Computed values

r2SCAN predicts that AcIrSi3 in No. 107 has a magnetic moment per atom of 0.00 μB/atom. r2SCAN gives ThCuPO in No. 129 a magnetic moment per atom of 0.00 μB/atom. r2SCAN predicts that elpasolite Cs2NaCeF6 has a magnetic moment per atom of 0.10 μB/atom. r²SCAN+U gives CaAg2MnCl6 in No. 11 (remark: the magnetic order is undecided) a magnetic moment per atom of 0.50 μB/atom. r2SCAN gives IrAu4Zn5 in P4/mmm a magnetic moment per atom of 0.00 μB/atom. LDA gives Bi2I3Cl3 in C2/c a magnetic moment per atom of 0.00 μB/atom. HSE06 predicts that LuSiNS2 in P21 has a magnetic moment per atom of 0.00 μB/atom. r²SCAN+U predicts that Cs2V2F11 in No. 139 (remark: the magnetic order is undecided) has a magnetic moment per atom of 0.07 μB/atom.